Calculated properties

Within RPBE//r2SCAN+rVV10, a full inhibitor layer of acetylacetone (enol) (bound by Hacac → C5H7O2* + ½ H2) on clean (100) surface of TiN (3.4 molecules per nm² in a 1.78 nm² surface cell) (remark: r2SCAN+rVV10 missed its lab check on layers' densities and losses; its electronic state is in doubt) is found to have an average reaction energy per molecule of -0.44 eV and a reaction energy of putting back the most weakly held molecule of 0.60 eV. A full inhibitor layer of benzenethiol (bound by PhSH + OH* → C6H5S* + H2O) on a-HfO2 (6.7 OH/nm²) (4.2 molecules per nm² in a 1.19 nm² surface cell) was studied in optB88-vdW//r2SCAN+rVV10 (remark: r2SCAN+rVV10 missed its lab check on layers' densities and losses; one patch of a glass that a learned potential made; the full layer is unfavourable at 200 °C and 100 Pa), where its average reaction energy per molecule equals -0.10 eV and its reaction energy of putting back the most weakly held molecule equals 0.24 eV. Within rev-vdW-DF2//r2SCAN+rVV10, a full inhibitor layer of phenol (bound by phenol → C6H5O* + H*, opening a bond of the surface) on amorphous Si3N4 with surface densities of 4.3 NH2 and 4.3 NH per nm² (1.7 molecules per nm² in a 1.16 nm² surface cell) (remark: r2SCAN+rVV10 missed its lab check on layers' densities and losses; one patch of a glass that a learned potential made; sensitive to the site; the slab has a lower form) is found to have an average reaction energy per molecule of -1.63 eV and a reaction energy of putting back the most weakly held molecule of -1.65 eV. A full inhibitor layer of hexamethyldisilazane (bound by SiMe3(NHSiMe3) + H* → SiC3H9* + SiC3H11N) on a-Al2O3 (7.2 OH/nm²) (2.7 molecules per nm² in a 1.11 nm² surface cell) was studied in r2SCAN+rVV10 (remark: this method missed its lab check on layers' densities and losses; one patch of a glass that a learned potential made; the slab has a lower form; this layer may not form), where its average reaction energy per molecule equals -0.88 eV and its reaction energy of putting back the most weakly held molecule equals -0.78 eV. A full inhibitor layer of 1-hexene (bound by BuCHCH2 → C6H11* + ½ H2) on Cu (111), bare (2.7 molecules per nm² in a 1.48 nm² surface cell) was studied in r2SCAN+rVV10 (remark: this method missed its lab check on layers' densities and losses; the full layer is unfavourable at 200 °C and 100 Pa), where its average reaction energy per molecule equals -0.25 eV and its reaction energy of putting back the most weakly held molecule equals -0.18 eV. Within r2SCAN+rVV10, a full inhibitor layer of aniline (bound by aniline → C6H6N* + H*, opening a bond of the surface) on SiOCH, modeled as methylated amorphous SiO2 with 2.8 Si-CH3 and 1.4 OH per nm² (4.1 molecules per nm² in a 1.45 nm² surface cell) (remark: this method missed its lab check on layers' densities and losses; one patch of a glass that a learned potential made; sensitive to the site; the slab may have a lower form; this layer may not form) is found to have an average reaction energy per molecule of -0.45 eV. Within RPBE//r2SCAN+rVV10, a full inhibitor layer of butanoic acid (bound by nPrCOOH → C4H7O* + O* + ½ H2) on W (110), bare (4.0 molecules per nm² in a 1.48 nm² surface cell) (remark: r2SCAN+rVV10 missed its lab check on layers' densities and losses; the first product reacted further) is found to have an average reaction energy per molecule of -1.77 eV and a reaction energy of putting back the most weakly held molecule of -0.69 eV. A full inhibitor layer of trichloro(propyl)silane (bound by Si(nPr)Cl3 → SiC3H7Cl* + 2 Cl*) on Ru (0001), bare (1.3 molecules per nm² in a 1.57 nm² surface cell) was studied in optB88-vdW//r2SCAN+rVV10 (remark: r2SCAN+rVV10 missed its lab check on layers' densities and losses; the first product reacted further), where its average reaction energy per molecule equals -3.62 eV and its reaction energy of putting back the most weakly held molecule equals -3.62 eV. Within rev-vdW-DF2//r2SCAN+rVV10, a full inhibitor layer of 3-hexyne (bound by hexyne + H* → C6H11*) on wurtzite CoO(0001) with 5.7 bridging OH per nm² (a model of cobalt's native oxide) (1.40 nm² cell, 2.8 molecules per nm²) (remark: r2SCAN+rVV10 missed its lab check on layers' densities and losses; this layer may not form; this method nearly closes the oxide's gap) is found to have an average reaction energy per molecule of -1.85 eV and a reaction energy of putting back the most weakly held molecule of -2.00 eV. Within optB88-vdW//r2SCAN+rVV10, a full inhibitor layer of acetic acid (bound by AcOH + OH* → C2H3O2* + H2O) on hydroxylated m-ZrO2(-111), bridging OH coverage 4.5 nm⁻² (4.5 molecules per nm² in a 1.33 nm² surface cell) (remark: r2SCAN+rVV10 missed its lab check on layers' densities and losses) is found to have an average reaction energy per molecule of -0.82 eV and a reaction energy of putting back the most weakly held molecule of -0.29 eV. Within rev-vdW-DF2//r2SCAN+rVV10, a full inhibitor layer of 3-hexyne (bound by hexyne + H* → C6H11*) on amorphous TiO2 with 4.1 OH per nm² (1.46 nm² cell, 2.7 molecules per nm²) (remark: r2SCAN+rVV10 missed its lab check on layers' densities and losses; one patch of a glass that a learned potential made; sensitive to the site) is found to have an average reaction energy per molecule of -1.67 eV and a reaction energy of putting back the most weakly held molecule of -1.52 eV. Within ωB97M-V//r2SCAN+rVV10, a full inhibitor layer of (dimethylamino)trimethylsilane (bound by SiMe3(NMe2) + H* → SiC3H9* + C2H7N) on H/Si0.5Ge0.5(100)-(2×1) (two H per dimer, one on each atom) (2.4 molecules per nm² in a 1.22 nm² surface cell) (remark: r2SCAN+rVV10 missed its lab check on layers' densities and losses; this layer may not form) is found to have an average reaction energy per molecule of -0.01 eV and a reaction energy of putting back the most weakly held molecule of 0.13 eV.